Compound	Symmetry	System	Method	Volume [Å^3/atom]
In2Al3N3P2	R3m	+3% uniaxial strain along [0001]	DFT-PBEsol	16.0